{"compound": "triclinic HfTiNi₂Si₈", "space_group": "P1", "system": "neutral V_Si defect (site 7 of 8), 36-atom cell", "method": "GGA-PBEsol", "DOS within ~0.4 eV of EF [states/eV per atom]": 0.414}
{"compound": "hexagonal trinickel nitride", "space_group": "P6₃22", "system": "Co_Ni defect, 1 in 18", "method": "r2SCAN meta-GGA", "DOS within ~0.4 eV of EF [states/eV per atom]": 0.725}
{"compound": "rhombohedral PuAl₃", "space_group": "R3̄m", "method": "HSE06 hybrid DFT", "remark": "not the ground state", "DOS within ~0.4 eV of EF [states/eV per atom]": 0.309, "spin polarization ratio near the Fermi energy [%]": -3.98, "maximum local spin moment [μ_B]": 4.760}
{"compound": "rhombohedral SrTi₄O₈", "space_group": "R3̄m", "system": "Mn_Ti defect (site 1 of 2), 1 in 8", "method": "HSE06 hybrid DFT", "remark": "doubtful: the cells may be in different spin or electronic states, so their differences needn't come from the stated change", "DOS within ~0.4 eV of EF [states/eV per atom]": 0.065, "net spin magnetic moment per cell [μ_B]": 6.999}